{"compound": "Mg3VO4", "space_group": "R-3m", "method": "r2SCAN+U, without spin-orbit coupling, over all directions", "m_e* [m_e]": 0.39}
{"compound": "LiBaSr2Sc2GaAs2O5", "space_group": "I-4m2", "method": "r2SCAN, without spin-orbit coupling, over all directions", "m_e* [m_e]": 0.43}